Computed values

beta-Si$_{3}$N$_{4}$ in P6$_{3}$/m, hexagonal, C$_{i}$ defect, spin magnetic moments of 1 and 0 μB in charge states -1 and -2, respectively, metastable in charge state -2
functional: r²SCAN + one-dimensional multiphonon theory with HSE06 coupling
remark: one vibration describes it poorly; other routes probably dominate; such values missed their lab check badly, and real capture can be far faster
direct multiphonon electron capture cross-section at 300 K, charge state -1: 3.2e-24 cm²

monoclinic HfO$_{2}$ in P2$_{1}$/c, monoclinic, Sr$_{Hf}$ defect, net spin moment: 1 μB for charge -1, 0 μB for charge -2
functional: DD-r²SCAN + one-dimensional multiphonon theory with HSE06 coupling
remark: one charge is never the lowest (negative U); the host also self-traps holes; from an extrapolated curve; near or past the s-wave limit, so it only shows fast capture; such values missed their lab check badly, and real capture can be far faster
direct multiphonon hole capture cross-section at 300 K, charge state -2: 5.6e-14 cm²

quartz (SiO$_{2}$) in P3$_{2}$21, trigonal, V$_{O}$-Sn$_{Si}$, net spin moment: 1 μB for charge -1, 0 μB for charge -2
functional: HSE06 + one-dimensional multiphonon theory
remark: the same atoms are lower as another defect; the repulsion is overstated; such values missed their lab check badly, and real capture can be far faster
direct multiphonon electron capture cross-section at 300 K, charge state -1: 9.5e-21 cm²
direct multiphonon electron capture cross-section at 150 K, charge state -1: 2.2e-22 cm²
direct multiphonon electron capture cross-section at 450 K, charge state -1: 5.5e-20 cm²
electron capture coefficient C$_{n}$ at 300 K by direct multiphonon capture, initial charge state -1: 1.6e-13 cm³/s
apparent activation energy for thermally activated electron capture, from σ$_{n}$(T) near 300 K, capture at charge -1: 0.12 eV

alpha-Al$_{2}$O$_{3}$ in R$\bar{3}$c, rhombohedral, Ru$_{i}$ defect, net spin moment: 2 μB for charge 0, 1 μB for charge -1
functional: HISS + one-dimensional multiphonon theory with HSE06 coupling
remark: the spin is unsure; a lower electronic state was found; one charge is never the lowest (negative U); one vibration describes it poorly; such values missed their lab check badly, and real capture can be far faster
direct multiphonon electron capture cross-section at 300 K, charge state 0: 4e-22 cm²